Computed values

orthorhombic In2 S1 Te2 (Fdd2), neutral In vacancy, 30-site supercell
functional: r2SCAN
calculated widest band gap in the vicinity of the Fermi level: 0.810 eV
calculated gap between the highest occupied and lowest unoccupied levels: 0.810 eV